At the DFT (LDA) level, a 5-layer stack of WSe2 in AbA CaC AcA CaC AcA stacking (stacking order: bottom → top, anions: uppercase) (remark: not checked against measurements; the LDA lacks long-range dispersion) shows an interlayer binding energy per interface of 13.17 meV/Å^2. At the DFT (LDA) level, AbA/BcB/AbA/CaC/AbA-stacked 5-layer WS2 (stacking order: bottom → top, anions: uppercase) (remark: not checked against measurements; the LDA lacks long-range dispersion) shows an interlayer binding energy per interface of 12.09 meV/Å^2. At the DFT (LDA) level, a stack of α-In2Se3 (fourfold side down), α-In2Se3 (fourfold side down) and α-In2Se3 (fourfold side up) (bottom to top) in AbBcA BcCaB CbAaC stacking (sites lettered from the bottom, anions in capitals) (remark: not checked against measurements; rough, as the gap is nearly or fully closed; the LDA lacks long-range dispersion) shows an interlayer binding energy per interface of 11.77 meV/Å^2. At the DFT (LDA) level, a stack of MoSe2, MoSe2 and WSe2 (bottom to top) in AbA BaB CbC stacking (bottom-up stacking notation, uppercase anions, strained into a commensurate 1×1 cell) (remark: not checked against measurements; the LDA lacks long-range dispersion) shows an interlayer binding energy per interface of 13.27 meV/Å^2. According to DFT (LDA), a 5-layer stack of MoSe2 in AbA CaC AbA CaC AbA stacking (sites lettered from the bottom, anions in capitals) (remark: not checked against measurements; the LDA lacks long-range dispersion) has an interlayer binding energy per interface of 12.84 meV/Å^2. At the optB86b-vdW level, a sliding vdW homobilayer of InSe (0° twist, initial stacking AbbA BccB, final stacking AbbA CaaC) (under -4% biaxial strain, stacking listed bottom to top, anions in uppercase) (remark: not checked against measurements; sensitive to the choice of valence shells) shows a binding energy between the layers of 19.14 meV/Å^2, a barrier to relative in-plane translation of the layers of 15.32 meV per unit cell, a sliding barrier per area ΔE/A of 1.186 meV/Å^2 and a maximum interfacial shear stress between the sliding layers of 267 MPa. According to r²SCAN+rVV10, a van der Waals stack of 3 MoS2 monolayers arranged as AbA CaC AcA (stacking order: bottom → top, anions: uppercase) (remark: not checked against measurements) has an interlayer binding energy per interface of 22.01 meV/Å^2, a potential step (top vacuum minus bottom vacuum) of 55.5 mV and a vertical electric polarisation P_2D (upwards taken as positive) of 0.491 pC/m. According to r²SCAN+rVV10, a bilayer of MoSSe (S-Mo-Se from the bottom) on WSe2 sliding from AbA BaB to AbA CbC stacking (sites lettered from the bottom, anions in capitals, strained to a common lattice) (remark: not checked against measurements) has an AbA BaB interlayer binding energy of 21.92 meV/Å^2, an E_barrier for sliding from AbA BaB of 22.68 meV per unit cell, an interlayer slip barrier per unit area from the AbA BaB-stacked structure of 2.451 meV/Å^2, an activation barrier Ea along the sliding path from AbA CbC stacking of 5.95 meV per unit cell and a peak interlayer shear stress on sliding from AbA BaB stacking of 541 MPa. According to optB86b-vdW, a bilayer of MoSSe (S-Mo-Se from the bottom) sliding from AbA BcB to AbA CaC stacking (stacking order: bottom → top, anions: uppercase) (remark: not checked against measurements; sensitive to the choice of valence shells) has an interlayer binding energy (in AbA BcB stacking) of 25.51 meV/Å², a sliding barrier (out of AbA BcB stacking) of 19.97 meV per unit cell, a sliding barrier per area (out of AbA BcB stacking) of 2.216 meV/Å², an E_barrier for sliding from AbA CaC of 12.40 meV per unit cell and a peak interlayer shear stress (out of AbA BcB stacking) of 572 MPa. According to rev-vdW-DF2, a stack of α-In2Se3-type In2S3 (fourfold side up), α-In2Se3-type In2S3 (fourfold side down) and α-In2Se3-type In2S3 (fourfold side down) (bottom to top) in AcBbA BcCaB CaAbC stacking (stacking order: bottom → top, anions: uppercase) (remark: not checked against measurements; rough, as the gap is nearly or fully closed) has an interlayer binding energy per interface of 16.22 meV/Å^2, a potential step (top vacuum minus bottom vacuum) of -999.9 mV and a vertical electric polarisation P_2D (upwards taken as positive) of -8.853 pC/m. According to DFT (LDA), a stack of two identically oriented BN monolayers gliding from the Ab Bc to the Ab Ca arrangement (under -1% biaxial strain, stacking listed bottom to top, anions in uppercase) (remark: not checked against measurements; the LDA lacks long-range dispersion) has a binding energy between the layers of 10.37 meV/Å^2.